Computed values

r2SCAN meta-GGA predicts that TiVMo2 (space group P4/mmm) has a ΔEf of -0.06 eV atom⁻¹.
r2SCAN+rVV10 gives K3CeDy3Se8 (space group R-3m) a ΔEf of -2.00 eV atom⁻¹.
r2SCAN+rVV10 predicts that Tl2SrI8 (space group C2/m, No. 12) has a ΔEf of -0.72 eV atom⁻¹.
r2SCAN+rVV10 gives C30H40FeN2S6 (space group P-1) a ΔEf of -0.07 eV atom⁻¹.
r2SCAN meta-GGA gives Ba2As6O11 (space group P-1, No. 2) a ΔEf of -1.79 eV atom⁻¹.
r2SCAN meta-GGA predicts that silver vanadium trioxide (space group Cmcm, No. 63) has a ΔEf of -1.79 eV atom⁻¹.
r2SCAN meta-GGA predicts that La2YAg3 (space group P4/mmm, No. 123) has a ΔEf of -0.28 eV atom⁻¹.
r2SCAN+U gives NiMn(SeO4)2 (space group P-3m1) a ΔEf of -1.04 eV atom⁻¹.
r2SCAN meta-GGA predicts that ZrTa2Mo (space group Immm, No. 71) has a ΔEf of -0.02 eV atom⁻¹.
r2SCAN meta-GGA predicts that SmCr2B6 (space group Immm) has a ΔEf of -0.54 eV atom⁻¹.
r2SCAN meta-GGA predicts that Cs3TlF6 (space group I4/mmm, No. 139) has a ΔEf of -2.58 eV atom⁻¹.
r2SCAN+rVV10 predicts that C8H12N2O6 (space group P2_1/c, No. 14) has a ΔEf of -0.56 eV atom⁻¹.
r2SCAN+U gives LiCrMo2O8 (space group P-1, No. 2) a ΔEf of -2.11 eV atom⁻¹.
r2SCAN+rVV10 predicts that C13H16O3Si (space group Cc) has a ΔEf of -0.23 eV atom⁻¹.
r2SCAN meta-GGA gives Ba2Pt6GaAl (space group R-3m, No. 166) a ΔEf of -0.83 eV atom⁻¹.
r2SCAN meta-GGA predicts that Co2GaSe4 (space group Fd-3m) has a ΔEf of -0.42 eV atom⁻¹.